DFT results

Crystal, Symmetry, Case, Theory, Remark, Isotropic hyperfine coupling constant of ¹⁷⁷Hf [MHz], Dipolar ¹⁷⁷Hf hyperfine coupling constant T (A∥ = a_iso + 2T) [MHz]
o-hafnium oxide, Pca2_1, "Ti substituting for Hf paired with Zr substituting for Hf, charge -1, spin 1/2, about C1 symmetry, nucleus: Hf with 7 O at 2.05 to 2.29 Å, 3.37 Å from the atom with the most spin", r2SCAN on HSE06 geometries, hardly checked against measurements for such a metal; the electron may be partly the host's own; the isotropic part lacks core polarization, 6.79, -0.20